| Crystal | Case | Method | Remark | Result |
|---|---|---|---|---|
| attack by OH⁻(aq) on the SiON model cluster Si(OSiH3)3-NHSiH3 with rupture of the Si–N bond | 3 further explicit waters, etchant at 1 mol/L, associative path | ωB97M-V/SMD//B3LYP-D4 | this method missed its lab check; ωB97M-V's Si-N barriers are far below those from measured etch rates | maximum Gibbs energy rise from the reactants or any minimum to a later transition state at 25 °C 39.9 kJ/mol; log10 k (Eyring, per bond, k in s⁻¹, 25 °C, 1 M etchant) 5.8; base-10 logarithm of the second-order rate constant per bond in L/(mol·s) from the Eyring equation at 25 °C and infinite dilution 5.8 |
| aqueous-phase hydrolysis of the Si-C linkage by H3O⁺ in the Si(OH)F2-CH3 cluster representing a low-κ organosilicate dielectric | 3 further explicit waters, etchant at 1 mol/L, an alternative to the lowest path found, associative path | ωB97M-V/C-PCM//B3LYP-D4 | this method missed its lab check; probably too high, as the hydronium must stay beside the bond | maximum Gibbs energy rise from the reactants or any minimum to a later transition state at 25 °C 208.0 kJ/mol |
| the aqueous cleavage of the Si-Si bond of SiH(SiH3)(OH)-SiH3 (a cluster model of silicon) by OH⁻ | 3 further explicit waters, etchant at 1 mol/L, associative path | r2SCAN-D4/SMD//B3LYP-D4 | this method missed its lab check | maximum Gibbs energy rise from the reactants or any minimum to a later transition state at 25 °C 53.7 kJ/mol; log10 k (Eyring, per bond, k in s⁻¹, 25 °C, 1 M etchant) 3.4 |
| HF-facilitated splitting of the Si–N linkage of Si(NH2)2(OH)-NHSiH3 (a molecular model of silicon nitride) by water in aqueous media | 3 further explicit waters, etchant at 1 mol/L, associative path | ωB97M-V/SMD//B3LYP-D4 | this method missed its lab check; probably overstates the barrier, as another protonated group would leave first; ωB97M-V's Si-N barriers are far below those from measured etch rates | Gibbs energy of activation at 25 °C taken as the largest increase from the reactants or any preceding minimum on or off the reaction path 57.9 kJ/mol; log10 k (Eyring, per bond, k in s⁻¹, 25 °C, 1 M etchant) 2.6; base-10 logarithm of the second-order rate constant per bond in L/(mol·s) from the Eyring equation at 25 °C and infinite dilution 9.2 |
| the aqueous oxidation of the Si-Ge bond of Si(GeH3)(OH)2-GeH3 (a cluster model of SiGe) by H2O2 with HCl | 3 further explicit waters, etchant at 1 mol/L, its parts already together, multistep oxidation | ωB97M-V/SMD//B3LYP-D4 | this method missed its lab check; ωB97M-V's barriers for Ge and SiGe are far above those from measured etch rates | maximum Gibbs energy rise from the reactants or any minimum to a later transition state at 25 °C 95.3 kJ/mol; log10 of the pseudo-first-order Eyring rate constant per bond in s⁻¹ at 25 °C and 1 mol/L preassociated etchant -3.9 |
| attack of OH⁻, accompanied by N(CH3)4⁺, that cleaves the Si–O bond of Si(OSiH3)F2-OSiH3 (a molecular model of SiO2) in water | 3 further explicit waters, etchant at 1 mol/L, its parts already together, an alternative to the lowest path found, associative path | ωB97M-V/SMD//B3LYP-D4 | this method missed its lab check | maximum Gibbs energy rise from the reactants or any minimum to a later transition state at 25 °C 65.6 kJ/mol |
| Ge–Si bond oxidation in GeH(GeH3)(SiH3)-SiH3 (SiGe model cluster) by aqueous HO2⁻ | 3 further explicit waters, etchant at 1 mol/L, an alternative to the lowest path found, multistep oxidation | PBE0-D3(BJ)/SMD//B3LYP-D4 | this method missed its lab check; ωB97M-V's barriers for Ge and SiGe are far above those from measured etch rates | maximum Gibbs energy rise from the reactants or any minimum to a later transition state at 25 °C 40.9 kJ/mol |
| Si–Si bond cleavage by aqueous HF2⁻ at the (100)-like SiH(OH)-Si edge site of the H-terminated Si10 cage cluster | 3 further explicit waters, etchant at 1 mol/L, associative path | LC-ωPBE-D3(BJ)/SMD//B3LYP-D4 | this method missed its lab check; the vibrations don't confirm a saddle | maximum Gibbs energy rise from the reactants or any minimum to a later transition state at 25 °C 82.2 kJ/mol; log10 k (Eyring, per bond, k in s⁻¹, 25 °C, 1 M etchant) -1.6 |
| Ge–Si bond oxidation in GeH(SiH3)2-SiH3 (SiGe model cluster) by aqueous HO2⁻ | 3 further explicit waters, etchant at 1 mol/L, an alternative to the lowest path found, multistep oxidation | ωB97M-V/C-PCM//B3LYP-D4 | this method missed its lab check; ωB97M-V's barriers for Ge and SiGe are far above those from measured etch rates | maximum Gibbs energy rise from the reactants or any minimum to a later transition state at 25 °C 43.5 kJ/mol |
| aqueous oxidation of the Si-B bond of SiH2(OH)-BH3⁻ (a cluster model of boron-doped silicon) by HO2⁻ | 3 further explicit waters, etchant at 1 mol/L, an alternative to the lowest path found, multistep oxidation | LC-ωPBE-D3(BJ)/SMD//B3LYP-D4 | this method missed its lab check; continuum solvation is poor at so high a charge | maximum Gibbs energy rise from the reactants or any minimum to a later transition state at 25 °C 116.9 kJ/mol |
| the aqueous cleavage of the Ga-As bond of GaCl2(H2O)-AsH2 (a cluster model of GaAs) by H3PO4 | 3 further explicit waters, etchant at 1 mol/L, an alternative to the lowest path found, a path on which the metal first binds the new group | r2SCAN-D4/SMD//B3LYP-D4 | this method missed its lab check; the metal has fewer neighbors than in many solids, so may react far more easily than its film; the metal may hold too few waters; ωB97M-V's barriers on metals are below measured ones | maximum Gibbs energy rise from the reactants or any minimum to a later transition state at 25 °C 46.2 kJ/mol |
| the aqueous oxidation of the Si-Si bond of Si(OH)2F-SiH3 (a cluster model of silicon) by H2O2 | 3 further explicit waters, etchant at 1 mol/L, multistep oxidation | ωB97M-V/SMD//B3LYP-D4 | this method missed its lab check | maximum Gibbs energy rise from the reactants or any minimum to a later transition state at 25 °C 82.1 kJ/mol; log10 k (Eyring, per bond, k in s⁻¹, 25 °C, 1 M etchant) -1.6; base-10 logarithm of the second-order rate constant per bond in L/(mol·s) from the Eyring equation at 25 °C and infinite dilution -1.6 |
| cleavage of the Si–N bond of the silicon nitride cluster model Si(NHSiH3)2(NH2)-NH2 by HF in aqueous solution | 3 further explicit waters, etchant at 1 mol/L, associative path | DLPNO-CCSD(T)/CBS//B3LYP-D4 plus ωB97M-V/SMD solvation | this method missed its lab check; ωB97M-V's Si-N barriers are far below those from measured etch rates | maximum Gibbs energy rise from the reactants or any minimum to a later transition state at 25 °C 20.9 kJ/mol; log10 k (Eyring, per bond, k in s⁻¹, 25 °C, 1 M etchant) 9.1 |
| aqueous Si-O bond rupture in the Si(NH2)(OH)2-OSiH3 cluster model of Si oxynitride with HF and H3O⁺ as co-reactants | 3 further explicit waters, etchant at 1 mol/L, its parts already together, an alternative to the lowest path found, associative path | ωB97M-V/SMD//B3LYP-D4 | this method missed its lab check | maximum Gibbs energy rise from the reactants or any minimum to a later transition state at 25 °C 53.5 kJ/mol |
| wet-etch reaction in which aqueous HF2⁻ breaks the Si-Si bond of silicon modeled as a Si(SiH3)2(OH)-SiH3 cluster | 6 further explicit waters, etchant at 1 mol/L, an alternative to the lowest path found, associative path | ωB97M-V/SMD//B3LYP-D4 | this method missed its lab check | maximum Gibbs energy rise from the reactants or any minimum to a later transition state at 25 °C 86.9 kJ/mol |
| Si-O bond breaking by H2O, with assistance from H3PO4, in the water-solvated Si(OH)3-OSiF3 cluster model of SiO2 | 3 further explicit waters, etchant at 1 mol/L, associative path | ωB97M-V/SMD//B3LYP-D4 | this method missed its lab check | maximum Gibbs energy rise from the reactants or any minimum to a later transition state at 25 °C 78.6 kJ/mol; log10 k (Eyring, per bond, k in s⁻¹, 25 °C, 1 M etchant) -1.0; base-10 logarithm of the second-order rate constant per bond in L/(mol·s) from the Eyring equation at 25 °C and infinite dilution -1.0 |
| aqueous cleavage of the Si-O bond of Si(OH)-O at a corner of the cage Si4O6, whose other corners bear H (a cluster model of SiO2) by F⁻ | 3 further explicit waters, etchant at 1 mol/L, associative path | ωB97M-V/C-PCM//B3LYP-D4 | this method missed its lab check | maximum Gibbs energy rise from the reactants or any minimum to a later transition state at 25 °C 30.0 kJ/mol; log10 k (Eyring, per bond, k in s⁻¹, 25 °C, 1 M etchant) 7.5 |
| aqueous cleavage of the Si-Cl bond of Si(OSiH3)2(OH)-Cl (a cluster model of SiO2 with leftover Cl) by HF | 3 further explicit waters, etchant at 1 mol/L, an alternative to the lowest path found, direct path with no adduct | ωB97M-V/C-PCM//B3LYP-D4 | this method missed its lab check | maximum Gibbs energy rise from the reactants or any minimum to a later transition state at 25 °C 54.2 kJ/mol |
| Ga-O bond breaking by H2PO4⁻(aq) in Ga2O3 modeled as a Ga(OH)2(H2O)-OGa(OH)2(H2O) cluster | 3 further explicit waters, etchant at 1 mol/L, a path on which the metal first binds the new group | r2SCAN-D4/SMD//B3LYP-D4 | this method missed its lab check; the metal has fewer neighbors than in many solids, so may react far more easily than its film; the metal may hold too few waters; ωB97M-V's barriers on metals are below measured ones; forms with a further bridge, which can be much lower, were left out | maximum Gibbs energy rise from the reactants or any minimum to a later transition state at 25 °C 28.0 kJ/mol; log10 k (Eyring, per bond, k in s⁻¹, 25 °C, 1 M etchant) 7.9 |
| Si-O hydrolysis aided by F⁻ (aqueous, SiO2 modeled as the cluster Si(OSiH3)(OH)2-OSiH3) | 3 further explicit waters, etchant at 1 mol/L, associative path | ωB97M-V/C-PCM//B3LYP-D4 | this method missed its lab check | maximum Gibbs energy rise from the reactants or any minimum to a later transition state at 25 °C 68.5 kJ/mol; log10 k (Eyring, per bond, k in s⁻¹, 25 °C, 1 M etchant) 0.8 |
| H3PO4-induced Ga–O cleavage of Ga(OH)2(H2O)–OIn(OH)2(H2O) in the aqueous phase (cluster representing an oxide of In, Ga, Zn or Sn, such as IGZO or ITO) | 3 further explicit waters, etchant at 1 mol/L, a path on which the metal first binds the new group | LC-ωPBE-D3(BJ)/SMD//B3LYP-D4 | this method missed its lab check; the metal has fewer neighbors than in many solids, so may react far more easily than its film; the metal may hold too few waters; ωB97M-V's barriers on metals are below measured ones; forms with a further bridge, which can be much lower, were left out | maximum Gibbs energy rise from the reactants or any minimum to a later transition state at 25 °C 50.1 kJ/mol; log10 k (Eyring, per bond, k in s⁻¹, 25 °C, 1 M etchant) 4.0 |
| aqueous cleavage of the Zn-O bond of Zn(OH)(H2O)2-OGa(OH)2(H2O) (a cluster model of an oxide of In, Ga, Zn or Sn, such as IGZO or ITO) by oxalic acid | 3 further explicit waters, etchant at 1 mol/L, an alternative to the lowest path found, a path on which the metal first binds the new group | ωB97M-V/SMD//B3LYP-D4 | this method missed its lab check; rough, as a constrained structure stands in for a saddle; the metal has fewer neighbors than in many solids, so may react far more easily than its film; the metal may hold too few waters; ωB97M-V's barriers on metals are below measured ones; forms with a further bridge, which can be much lower, were left out | maximum Gibbs energy rise from the reactants or any minimum to a later transition state at 25 °C 29.4 kJ/mol |
| aqueous cleavage of the Si-Si bond of SiH2-SiH2 in the ring SiH2(SiH2)3 (a cluster model of amorphous silicon) by water | 3 further explicit waters, in pure water, direct path with no adduct | DLPNO-CCSD(T)/CBS//B3LYP-D4 plus ωB97M-V/SMD solvation | this method missed its lab check | maximum Gibbs energy rise from the reactants or any minimum to a later transition state at 25 °C 103.4 kJ/mol; log10 of the Eyring rate constant per bond (s⁻¹) in pure water at 25 °C -5.3 |
| the aqueous cleavage of the In-O bond of In(OH)2(H2O)-OSn(OH)3 (a cluster model of an oxide of In, Ga, Zn or Sn, such as IGZO or ITO) by F⁻ | 3 further explicit waters, etchant at 1 mol/L, a path on which the metal first binds the new group | ωB97M-V/SMD//B3LYP-D4 | this method missed its lab check; the metal has fewer neighbors than in many solids, so may react far more easily than its film; the metal may hold too few waters; ωB97M-V's barriers on metals are below measured ones; forms with a further bridge, which can be much lower, were left out | maximum Gibbs energy rise from the reactants or any minimum to a later transition state at 25 °C 34.6 kJ/mol; log10 k (Eyring, per bond, k in s⁻¹, 25 °C, 1 M etchant) 6.7 |